Within PET-OMAD-S (machine-learned potential), Au3Cu (Pm-3m) (+2% uniaxial strain along [001], other dimensions held) is found to have an energy relative to the unstrained cell of 3.437 meV/atom and a uniaxial stress, positive in tension of 3.524 GPa.

Cu4OS (P-43m) (+2% uniaxial strain along [111], other dimensions held) was studied in DFT-PBEsol, where its energy relative to the unstrained cell equals 1.676 meV/atom and its uniaxial stress, positive in tension equals 1.936 GPa.

ordered Sn0.5Si0.5O2 (#5) (-2% biaxial strain in the (001) plane) was studied in MACE-MPA-0 (machine-learned potential), where its energy relative to the unstrained cell equals 2.537 meV/atom and its mean in-plane stress, positive in tension equals -1.077 GPa.

enargite (Cu3AsS4) (+1.6% biaxial strain in the (001) plane) was studied in DFT-PBE, where its energy relative to the unstrained cell equals 4.088 meV/atom and its mean in-plane stress, positive in tension equals 2.251 GPa.

Within rigid-ion Morse (force field), SnSi2O6 (#5) (-2% uniaxial strain along [100]) is found to have an energy relative to the unstrained cell of 0.783 meV/atom and a uniaxial stress, positive in tension of -0.803 GPa.

WMoO6 (P21) (-2% biaxial strain in the (001) plane) was studied in DFT-PBEsol, where its energy relative to the unstrained cell equals 3.357 meV/atom and its mean in-plane stress, positive in tension equals -1.568 GPa.

ordered Si0.5Ge0.125Sn0.375 (#3) (-1% biaxial strain in the (001) plane) was studied in MACE-MPA-0 (machine-learned potential), where its energy relative to the unstrained cell equals 1.248 meV/atom and its mean in-plane stress, positive in tension equals -0.772 GPa.

Within DFT-PBE, NbTaLi2O6 (#148) (-4.5% biaxial strain in the (11-20) plane, other dimensions held) is found to have an energy relative to the unstrained cell of 57.08 meV/atom and a mean in-plane stress, positive in tension of -19.94 GPa.

Within DFT-PBE, ordered SnSe0.5Te0.5 (#166) (+2.25% shear strain between [1-100] and [0001]) is found to have an energy relative to the unstrained cell of 2.065 meV/atom and a shear stress of 0.987 GPa.

spinel Ni2ZnO4 (+1% biaxial strain in the (111) plane) was studied in CHGNet 0.3.0 (machine-learned potential), where its energy relative to the unstrained cell equals -0.838 meV/atom and its mean in-plane stress, positive in tension equals 1.355 GPa.

Zr2HfS6 (#164) (+1.5% shear strain between [1-100] and [11-20]) was studied in PET-MAD-S 1.6+D3(BJ) (machine-learned potential), where its energy relative to the unstrained cell equals 0.873 meV/atom and its shear stress equals 0.838 GPa.

TiSO5 (#62) (-1.6% biaxial strain in the (001) plane) was studied in PET-OMAD-S (machine-learned potential), where its energy relative to the unstrained cell equals 4.003 meV/atom and its mean in-plane stress, positive in tension equals -2.972 GPa.

Within PET-OMat-S (machine-learned potential), TaPt3 (Pmmn) (-3% biaxial strain in the (001) plane) is found to have an energy relative to the unstrained cell of 40.20 meV/atom and a mean in-plane stress, positive in tension of -14.16 GPa.

Within PET-MAD-S 1.6+D3(BJ) (machine-learned potential), ZrCl4 (#13) (-2.4% biaxial strain in the (010) plane) is found to have an energy relative to the unstrained cell of 3.472 meV/atom and a mean in-plane stress, positive in tension of -0.873 GPa.

Within GFN1-xTB (tight binding), Al4PAs2Sb (#6) (+2.4% uniaxial strain along [001]) is found to have an energy relative to the unstrained cell of 2.895 meV/atom and a uniaxial stress, positive in tension of 1.685 GPa.

Ti4CN3 (#12) (+1.6% uniaxial strain along [100]) was studied in PET-OMat-S (machine-learned potential), where its energy relative to the unstrained cell equals 3.114 meV/atom and its uniaxial stress, positive in tension equals 6.407 GPa.

Bi6TeSe5 (#156) (+2% biaxial strain in the (0001) plane, other dimensions held) was studied in PBE+D3(BJ), where its energy relative to the unstrained cell equals 7.654 meV/atom and its mean in-plane stress, positive in tension equals 1.991 GPa.

Within PET-MAD-S 1.6 (machine-learned potential), LiMgN (Pnma) (-4.5% biaxial strain in the (100) plane) is found to have an energy relative to the unstrained cell of 33.58 meV/atom and a mean in-plane stress, positive in tension of -12.61 GPa.

MgZnO2 (R-3m) (+3% uniaxial strain along [11-20]) was studied in PET-OMat-S (machine-learned potential), where its energy relative to the unstrained cell equals 5.592 meV/atom and its uniaxial stress, positive in tension equals 5.922 GPa.

Zr2NCl (#187) (+2.4% biaxial strain in the (0001) plane, other dimensions held) was studied in PET-OMat-S (machine-learned potential), where its energy relative to the unstrained cell equals 15.54 meV/atom and its mean in-plane stress, positive in tension equals 6.667 GPa.

Within GFN1-xTB (tight binding), Pt7Cu (#225) (-0.5% uniaxial strain along [110]) is found to have an energy relative to the unstrained cell of 0.014 meV/atom and a uniaxial stress, positive in tension of -0.194 GPa.

Within DFT-PBEsol, ZnCdLi2F6 (#146) (-1% biaxial strain in the (11-20) plane) is found to have an energy relative to the unstrained cell of 0.746 meV/atom and a mean in-plane stress, positive in tension of -0.997 GPa.

Within vdW-DF-cx, ordered K0.5Na0.5F (#166) (+2.25% shear strain between [11-20] and [0001]) is found to have an energy relative to the unstrained cell of 0.661 meV/atom and a shear stress of 0.616 GPa.

Within PET-MAD-S 1.6 (machine-learned potential), FeB-type TiSi (Pnma) (+0.75% biaxial strain in the (001) plane) is found to have an energy relative to the unstrained cell of 1.546 meV/atom and a mean in-plane stress, positive in tension of 2.202 GPa.

ordered Sn0.2Si0.3Ge0.5 (#160) (+1.5% uniaxial strain along [0001]) was studied in PET-OMAD-S (machine-learned potential), where its energy relative to the unstrained cell equals 1.745 meV/atom and its uniaxial stress, positive in tension equals 1.546 GPa.

Within DFT-PBE, BaScInSi2 (Cmmm) (-1.2% biaxial strain in the (001) plane) (remark: doubtful) is found to have an energy relative to the unstrained cell of 1.446 meV/atom.

Within SCAN, ordered Cd0.2Mg0.8O (#119) (-2.4% biaxial strain in the (001) plane) is found to have an energy relative to the unstrained cell of 4.512 meV/atom and a mean in-plane stress, positive in tension of -2.460 GPa.

ordered Hg0.5Zn0.5S (#186) (+4.5% shear strain between [1-100] and [0001]) was studied in Stillinger-Weber (force field), where its energy relative to the unstrained cell equals 3.171 meV/atom and its shear stress equals 0.995 GPa.

MoNbSe3S (#156) (+3% biaxial strain in the (0001) plane) was studied in DFT-PBEsol (remark: doubtful: it includes the strain energy of another functional's geometry), where its energy relative to the unstrained cell equals 26.04 meV/atom.

Cd2AgCCl (#123) (+0.75% shear strain between [100] and [001]) was studied in PBEsol+D3(BJ), where its energy relative to the unstrained cell equals 0.065 meV/atom and its shear stress equals 0.164 GPa.

Al2CuCo (#160) (+2% biaxial strain in the (10-10) plane) was studied in MACE-MPA-0 (machine-learned potential), where its energy relative to the unstrained cell equals 5.600 meV/atom and its mean in-plane stress, positive in tension equals 3.226 GPa.

Sn2HfGeO8 (#35) (-3% uniaxial strain along [100]) was studied in MACE-MPA-0 (machine-learned potential), where its energy relative to the unstrained cell equals 10.50 meV/atom and its uniaxial stress, positive in tension equals -9.580 GPa.